{"formula": "PbOsF6 (lead osmium fluoride)", "sg": "R-3", "xc": "GGA-PBEsol", "remark": "doubtful", "lattice constant c [Å]": 7.090}
{"formula": "Mg5Sn3 intermetallic", "sg": "P4/mmm", "xc": "GGA-PBEsol", "density of states within about 0.2 eV of the Fermi level [states/eV per atom]": 0.413}
{"formula": "Sr2FePbO6 (strontium iron lead oxide)", "sg": "I4/m", "xc": "LDA+SOC", "remark": "not the ground state", "density of states within about 0.2 eV of the Fermi level [states/eV per atom]": 0.439, "largest spin moment on one atom [μB]": 2.361, "largest orbital moment on one atom, in size [μB]": 0.024}
{"formula": "Cd2SnZnO4", "sg": "Imm2", "xc": "r²SCAN", "calculated smallest direct gap [eV]": 1.241}
{"formula": "MgPbSe2Sn3Te3", "sg": "Amm2", "case": "under biaxial strain of +0.5% in the (001) plane", "xc": "r²SCAN", "lattice constant a [Å]": 6.239, "lattice constant b [Å]": 6.241, "lattice constant c [Å]": 31.07, "density [g/cm³]": 6.194, "mean distance to the nearest neighbour [Å]": 2.935, "shortest distance from Sn to its first shell of neighbours [Å]": 2.809}
{"formula": "EuAuTeF", "sg": "P4/nmm", "xc": "vdW-DF2", "remark": "doubtful: it relaxed to a cell whose proportions differ from the given one's by over 8%", "volume [Å³ per atom]": 25}
{"formula": "Ca6CrSO7", "sg": "F-43m", "xc": "MS-PBEl", "remark": "doubtful: it includes the strain energy of another functional's geometry", "formation energy [eV per atom]": -2.4}
{"formula": "Cd3HgSTe3", "sg": "R3m", "xc": "HSE06", "calculated band gap [eV]": 0.6}
{"formula": "TaMoO5 (tantalum molybdenum oxide)", "sg": "P4/nmm", "xc": "SCAN", "density of states within about 0.4 eV of the Fermi level [states/eV per atom]": 0.373}
{"formula": "Ge6Se5Te", "sg": "C2/m", "case": "-3% uniaxial strain along [100]", "xc": "GGA-PBEsol", "energy relative to the unstrained cell [meV/atom]": 5.021, "uniaxial stress, positive in tension [GPa]": -2.251}
{"formula": "CS3Sb2Y6", "sg": "C2/m", "xc": "MACE-MPA-0 (machine-learned potential)", "lowest optical phonon at the zone centre (negative if imaginary) [cm⁻¹]": 47.08}
{"formula": "Ba2PbTe3 (barium lead telluride)", "sg": "P-3m1", "case": "under biaxial strain of +2% in the (0001) plane", "xc": "r²SCAN", "remark": "doubtful: two programs disagree under PBEsol", "hole mass (harmonic mean over directions) [m_e]": 2.587}
{"formula": "MgY2 intermetallic", "sg": "I4/mmm", "case": "biaxially strained by +2.25% in the (100) plane, cell otherwise fixed", "xc": "PET-OMat-S (machine-learned potential)", "energy relative to the unstrained cell [meV/atom]": 7.116, "mean in-plane stress, positive in tension [GPa]": 1.652}
{"formula": "ZrTi3Se12", "sg": "Cm", "case": "-0.5% uniaxial strain along [100]", "xc": "HSE06+D3", "longest distance from Zr to its first shell of neighbours [Å]": 2.864, "mean transverse strain [%]": 0.058}
{"formula": "CdGeIn2O5", "sg": "P3m1", "case": "keeping the CdGeGa2O5 lattice", "xc": "r²SCAN+rVV10", "remark": "doubtful", "hole mass (harmonic mean over directions) [m_e]": 1.310}
{"formula": "MgLiP (magnesium lithium phosphide)", "sg": "P4/nmm", "xc": "BEEF-vdW", "lowest optical phonon at the zone centre (negative if imaginary) [cm⁻¹]": 163.6}
{"formula": "ClCsO2", "sg": "Cmcm", "case": "under biaxial strain of -1.5% in the (100) plane", "xc": "HSE06", "calculated smallest direct gap [eV]": 4.627, "hole mass (harmonic mean over directions) [m_e]": 2.229, "energy relative to the unstrained cell [meV/atom]": 0.818, "mean in-plane stress, positive in tension [GPa]": -0.255}
{"formula": "LiRhSi2 (lithium rhodium silicide)", "sg": "P4/nmm", "xc": "r²SCAN", "calculated band gap [eV]": 0.0}
{"formula": "AuSi (gold silicide)", "sg": "P63/mmc", "xc": "PET-OMat-S (machine-learned potential)", "elastic constant C44 [GPa]": 3.38, "Poisson's ratio (Hill average)": 0.459, "longitudinal speed of sound in a polycrystal [km/s]": 3.361, "transverse speed of sound in a polycrystal [km/s]": 0.923, "elastic Debye temperature [K]": 118.7}
{"formula": "Cd2SeTe3Zn2", "sg": "Amm2", "xc": "PET-OMat-S+D3(BJ) (machine-learned potential)", "shear modulus (Hill average) [GPa]": 16.86, "Young's modulus (Hill average) [GPa]": 45.04, "highest zone-centre vibration of the computed cell [cm⁻¹]": 188.1, "energy relative to the Fmm2 order [meV/atom]": 6.681, "Poisson's ratio (Hill average)": 0.336, "longitudinal speed of sound in a polycrystal [km/s]": 3.462}
{"formula": "ZrNi2In5 intermetallic", "sg": "I4/mmm", "case": "under biaxial strain of +1% in the (001) plane", "xc": "GGA-PBEsol", "density of states within about 0.2 eV of the Fermi level [states/eV per atom]": 0.373, "energy relative to the unstrained cell [meV/atom]": 1.772, "mean in-plane stress, positive in tension [GPa]": 1.525}
{"formula": "Nb2S5 (niobium sulfide)", "sg": "C2/m", "xc": "LDA", "density of states within about 0.4 eV of the Fermi level [states/eV per atom]": 0.342}
{"formula": "CuNbS3 (copper niobium sulfide)", "sg": "P21/m", "xc": "HSE06+D3(BJ)", "remark": "doubtful", "calculated band gap [eV]": 0.4}
{"formula": "CCdFKO3", "sg": "P-6m2", "xc": "SevenNet-l3i5+D3(BJ) (machine-learned potential)", "formation energy [eV per atom]": -1.8}
{"formula": "SrNiO2 (strontium nickel oxide)", "sg": "Cmcm", "case": "keeping the SrZnO2 lattice", "xc": "GGA-PBEsol", "density of states within about 0.2 eV of the Fermi level [states/eV per atom]": 0.685, "spin polarisation near the Fermi level [%]": -55.75, "largest spin moment on one atom [μB]": 1.285}
{"formula": "Al4As3P", "sg": "Amm2", "xc": "r²SCAN", "electron effective mass [electron masses]": 0.31}
{"formula": "TiVMn4 intermetallic", "sg": "P-3m1", "xc": "SevenNet-0 (machine-learned potential)", "shear modulus (Hill average) [GPa]": 33.42, "Young's modulus (Hill average) [GPa]": 95.62, "elastic constant C11 [GPa]": 295.4, "elastic constant C12 [GPa]": 215.3, "elastic constant C13 [GPa]": 193.2, "elastic constant C33 [GPa]": 273.9}
{"formula": "CsRbHgTe (cesium rubidium mercury telluride)", "sg": "P-43m", "xc": "r²SCAN", "calculated band gap [eV]": 2.2}
{"formula": "Ba3SrFe2Se9 (barium strontium iron selenide)", "sg": "P3m1", "xc": "LDA", "remark": "not the ground state", "magnetic moment [μB per atom]": 0.0}
{"formula": "S2Se2Sn7Te3", "sg": "R-3m", "case": "under biaxial strain of +2.4% in the (0001) plane", "xc": "PET-OMat-S (machine-learned potential)", "volume [Å³ per atom]": 29}
{"formula": "MgVSbO6", "sg": "Cm", "xc": "r²SCAN", "formation energy [eV per atom]": -2.2}
{"formula": "CoAgAl6", "sg": "R-3", "xc": "PET-OMat-S (machine-learned potential)", "lowest optical phonon at the zone centre (negative if imaginary) [cm⁻¹]": -79.39}